Simulation summary

According to PET-MAD-S 1.6+D3(BJ) (machine-learned potential), HfSe₈Ti₂Zr (space group Pmm2, orthorhombic) (+1.8% shear strain between [100] and [010]) has an energy difference ΔE with respect to the unstrained lattice of 0.818 meV per atom and a τ_shear of 0.588 GPa. According to optB88-vdW, AlAsBN (space group P6̄m2, hexagonal) has a mean atomic volume of 17.4 Å³ per atom. According to rev-vdW-DF2, a nanosheet of S₃SiZn (remark: doubtful) has a workfunction of 5.44 eV. According to DFT-PBE, GeMg₂O₆Ti (space group R3, rhombohedral) (+1% biaxial strain in the (0001) plane, other dimensions held) has an average nearest-neighbor distance ⟨dNN⟩ of 1.929 Å, a shortest center-to-vertex distance in the Mg coordination polyhedron of 2.071 Å and a longest Mg–neighbour distance in the first coordination sphere of 2.213 Å. According to WC, Al₃CoCuNi (space group Pm, monoclinic) (-2.25% biaxial strain in the (010) plane) has a magnetic moment of 0.08 μ_B/atom. According to DFT-r2SCAN, AuInSe (space group Cmme, orthorhombic) has a density of states within about 0.2 eV of the Fermi energy of 0.170 states/eV per atom. According to r2SCAN+SOC, CaPbW2O8 (space group I-4) (at 15 GPa) has a mean atomic volume of 12.2 Å³ per atom. According to PBEsol+D3(BJ), AgGaSeTe (space group P3m1) (remark: doubtful: it includes the strain energy of another functional's geometry) has an enthalpy of formation of 0.06 eV/atom.